r²SCAN on r²SCAN+rVV10 geometries run on freestanding (010)-oriented Hf0.5Zr0.5O2 thin film 4 cation layers thick, cut from the ferroelectric orthorhombic Pca2_1 phase, polarization along the c axis, alternating Hf/Zr layers, coverage of 2 H2O per 27 Å² on each surface (remark: the same calculation in r2SCAN+rVV10 missed its lab check) finished: surface energy γ (mean of both faces, relative to the crystal and free H2O at 0 K) = -0.18 J/m2
LDA on r²SCAN+rVV10 geometries run on freestanding rutile-type GeO2 (P42/mnm) nanosheet with (110) faces and a thickness of 8 cation layers, clean slab (remark: not checked against measurements) finished: surface energy γ (mean of both faces) = 1.30 J/m2, relative energy with respect to the bulk rutile phase (P42/mnm) = 182.0 meV per cation, absolute vacuum-level difference between the two surfaces = 0.00 eV
one-shot HSE06 on r²SCAN+rVV10 orbitals and geometries run on freestanding (101)-oriented ZrO2 thin film 6 cation layers thick, cut from the ferroelectric orthorhombic Pca2_1 phase, polar c axis, 37 Å² surface cell with 3 H2O adsorbed per face and 1 H⁺ moved from the P+ face to the P− face (remark: not checked against measurements) finished: surface energy γ (mean of both faces, relative to the crystal and free H2O at 0 K) = -0.03 J/m2
one-shot HSE06 on r²SCAN+rVV10 orbitals and geometries run on free-standing (11-20) La2O3 slab (hexagonal, P-3m1) comprising 12 cation layers, indices based on a 3.9 × 3.9 × 6.1 Å unit cell, bare surfaces (remark: not checked against measurements) finished: surface energy γ (mean of both faces) = 1.04 J/m2, energy referenced to the hexagonal bulk (P-3m1) = 223.7 meV per cation
DFT-PBEsol run on Co(775) surface (Fm-3m, #225), non-reconstructed, misoriented from the (111) plane (remark: not checked against measurements) finished: surface energy γ = 2.65 J/m2 [experiment: Co (Fm-3m): mean surface energy = 1.95 J/m² (solid at melting point)]
PBEsol on r²SCAN+rVV10 geometries run on freestanding rutile-type SnO2 (P42/mnm) nanosheet with (101) faces and a thickness of 2 cation layers, clean slab (remark: not checked against measurements) finished: surface energy γ (mean of both faces) = 1.45 J/m2, relative energy with respect to the bulk rutile phase (P42/mnm) = 1225.8 meV per cation, absolute vacuum-level difference between the two surfaces = 0.00 eV
PBEsol on r²SCAN+rVV10 geometries run on free-standing fluorite (Fm-3m) CeO2(100) slab with 6 cation layers, 1 O per face in a 29 Å² surface unit cell, each replaced with 2 F (remark: not checked against measurements) finished: surface energy γ (mean of both faces, relative to the crystal and free HF and H2O at 0 K) = 0.27 J/m2, energy relative to the bulk cubic (fluorite, Fm-3m) phase and free HF and H2O at 0 K = 83.3 meV per cation, total-energy change per oxygen atom of the bare film replaced by 2 F, with uptake of HF and release of H2O (exothermic if negative) = -2.512 eV, absolute vacuum-level difference between the two surfaces = 0.01 eV
LDA on r²SCAN+rVV10 geometries run on free-standing Al2O3(-201) (θ parent phase, C2/m, thickness of 6 cation layers), 4 H2O adsorbed per side per 41 Å², (2×1) surface unit cell, indices of the 11.8 × 2.9 × 5.6 Å bulk cell (remark: the same calculation in r2SCAN+rVV10 missed its lab check) finished: surface energy γ (mean of both faces, relative to the crystal and free H2O at 0 K) = -1.25 J/m2, energy of adsorption on the initially bare film, per H2O (negative when energetically favoured) = -1.734 eV
r²SCAN+rVV10 run on I41/amd TiO2 (anatase) as a freestanding (101) slab 4 cation layers thick, 2×1 cell of 39 Å² with 1 (O → 2 Cl) exchanges per face (remark: not checked against measurements) finished: surface energy γ (mean of both faces, relative to the crystal and free HCl and H2O at 0 K) = 0.41 J/m2, total-energy change per oxygen atom of the bare film replaced by 2 Cl, with uptake of HCl and release of H2O (exothermic if negative) = -1.037 eV, absolute vacuum-level difference between the two surfaces = 0.00 eV, ionisation energy minus that of the adsorbate-free film (taken from the bulk valence band edge, mean of both sides) = 1.05 eV
LDA on r²SCAN+rVV10 geometries run on (001)-oriented freestanding β-Ga2O3 (C2/m) film 6 cation layers thick, Miller-indexed on a 12.2 × 3.0 × 5.8 Å cell, 2×1 surface supercell, 2 × (O → NH) on each face per 37 Å² cell (remark: not checked against measurements) finished: surface energy γ (mean of both faces, relative to the crystal and free NH3 and H2O at 0 K) = 1.66 J/m2, energy relative to the bulk β (C2/m) phase and free NH3 and H2O at 0 K = 320.7 meV per cation, E(products) − E(reactants) per O replaced by NH when the bare slab reacts with NH3 and liberates H2O = -0.049 eV
one-shot HSE06 on r²SCAN+rVV10 orbitals and geometries run on free-standing HfO2 slab (parent phase: tetragonal P42/nmc, orientation: (100), cation layers: 8), hkl in the 3.6 × 3.6 × 5.2 Å cell setting, 2×1 surface supercell, pristine surfaces (remark: not checked against measurements; it may have no barrier to the lower form; only metastable) finished: surface energy γ (mean of both faces) = 1.65 J/m2, E_rel (reference: bulk monoclinic P21/c) = 629.7 meV per cation
r²SCAN+rVV10 run on freestanding (10-10)-oriented film of wurtzite GaN (P63mc, 6 cation layers thick), clean surface, 2×1 supercell (remark: not checked against measurements) finished: surface energy γ (mean of both faces) = 2.10 J/m2, E_rel (ref. bulk WZ, P63mc) = 360.1 meV per cation, absolute vacuum-level difference between the two surfaces = 0.00 eV
LDA on rescaled PBEsol geometries run on titanium nitride TiN (Fm-3m, #225), (113) facet, stepped surface vicinal to Ti-ended (111), unreconstructed, PBEsol ground-state edge termination at mid-range μ, 3-fold coordinated N as least-coordinated atom, 1.3 more N atoms per period than bulk and terraces (remark: not checked against measurements) finished: surface energy γ (chemical potentials midway between the pure elements' limits) = 2.91 J/m2
one-shot HSE06 on r²SCAN+rVV10 orbitals and geometries run on a free-standing (100) film of 8 cation layers cut from rock salt (Fm-3m) ZnO, 2×2 cell, with 2 H2O taken up on each face per 36 Å² cell (remark: the same calculation in r2SCAN+rVV10 missed its lab check) finished: surface energy γ (mean of both faces, relative to the crystal and free H2O at 0 K) = 0.23 J/m2, energy of adsorption on the initially bare film, per H2O (negative when energetically favoured) = -0.479 eV